{"formula": "NbSe₂", "case": "isolated sheet, ε_biax = -0.5% in plane", "xc": "r2SCAN", "remark": "without LO-TO splitting", "ω_max(Γ) [cm⁻¹]": 296}
{"formula": "CeZr₃", "sg": "Pm-3m, no. 221", "xc": "MACE-MPA-0 (machine-learned potential)", "shear modulus (VRH average) [GPa]": 19.26, "modulus of elasticity (Hill average) [GPa]": 53.00, "c11 [GPa]": 80.33, "c12 [GPa]": 66.79, "c44 [GPa]": 37.47, "ν_H": 0.376}
{"formula": "ZrTiNb2N4", "sg": "R3m", "xc": "PET-OMat-S (machine-learned potential)", "shear modulus (VRH average) [GPa]": 113.8, "modulus of elasticity (Hill average) [GPa]": 297.9, "c11 [GPa]": 390.8, "c12 [GPa]": 157.0, "c13 [GPa]": 218.7, "c33 [GPa]": 373.3}
{"formula": "O₂Ti", "sg": "P3₂21, no. 154", "case": "-1.2% isotropic strain within the (11-20) plane", "xc": "PBEsol", "elastic strain energy [meV per atom]": 0.749, "mean in-plane normal stress in the tension-positive convention [GPa]": -0.148}